| crystal | system | theory | remark | result |
|---|---|---|---|---|
| near-interface Si dangling bond with three N back-bonds at Si3N4 on both polar faces of Al0.25Ga0.75N | 1.0 Å into the amorphous Si3N4 from interface 2, the N face, (000-1), of Al0.25Ga0.75N against Si3N4, total charge 0, reaction: Si-H + HF → Si-F + H2 | r2SCAN + harmonic transition-state theory | one path at one site in one model; only H's modes are counted; no tunnelling; not checked against measurements | ratio of forward rate constants for H and D, k_f(H)/k_f(D), at 125 °C 2.2; ratio of forward rate constants for H and D, k_f(H)/k_f(D), at 400 °C 1.7; hydrogen/deuterium rate ratio of the back reaction at 125 °C 2.1; hydrogen/deuterium rate ratio of the back reaction at 400 °C 2.0 |
| an O vacancy near the interface of amorphous SiO2 on β-Ga2O3(-201) | 0.4 Å into the amorphous SiO2 from interface 1, total charge 0, reaction: the O vacancy + H2 → 2 H on its cations | r2SCAN + harmonic transition-state theory | one path at one site in one model; only H's modes are counted, with one too many at the saddle; no tunnelling; not checked against measurements | ratio of forward rate constants for H and D, k_f(H)/k_f(D), at 125 °C 1.0; ratio of forward rate constants for H and D, k_f(H)/k_f(D), at 400 °C 1.1; hydrogen/deuterium rate ratio of the back reaction at 125 °C 1.1; hydrogen/deuterium rate ratio of the back reaction at 400 °C 0.9 |
| intact Ga–O bond close to the Al2SiO5/GaN(0001) interface | 0.1 Å into the amorphous Al2SiO5 from interface 1, the Ga face, (0001), of GaN against Al2SiO5, total charge 0, reaction: Ga-O + H2 → Ga-H + H-O | r2SCAN + harmonic transition-state theory | one path at one site in one model; only H's modes are counted, with one too many at the saddle; no tunnelling; not checked against measurements | ratio of forward rate constants for H and D, k_f(H)/k_f(D), at 125 °C 1.1; ratio of forward rate constants for H and D, k_f(H)/k_f(D), at 400 °C 1.1 |
| N dangling bond with three Ga back bonds close to the interface of Al2O3 on (0001) Al0.25Ga0.75N | 1.0 Å into the Al0.25Ga0.75N from interface 2, the N face, (000-1), of Al0.25Ga0.75N against Al2O3, total charge 0, reaction: N-H → bare N + H on a nearby anion | r2SCAN + harmonic transition-state theory | one path at one site in one model; only H's modes are counted; no tunnelling; not checked against measurements | ratio of forward rate constants for H and D, k_f(H)/k_f(D), at 125 °C 4.0; ratio of forward rate constants for H and D, k_f(H)/k_f(D), at 400 °C 2.4 |
| missing oxygen atom near the interface of o-HfO2(100) on a-SiO2 | 5.0 Å into the amorphous SiO2 from interface 1, total charge +1, reaction: Si-H-Si → Si-Si + H on a nearby anion | r2SCAN + harmonic transition-state theory | one path at one site in one model; may include a change elsewhere in the stack; only H's modes are counted; no tunnelling; not checked against measurements | ratio of forward rate constants for H and D, k_f(H)/k_f(D), at 125 °C 1.9; ratio of forward rate constants for H and D, k_f(H)/k_f(D), at 400 °C 1.6 |